{"formula": "PdV", "sg": "P4/mmm", "xc": "DFT-PBEsol", "density [g/cm³]": 9.60, "energy above competing phases [meV/atom]": 32, "states at Fermi level [per eV per atom]": 0.91}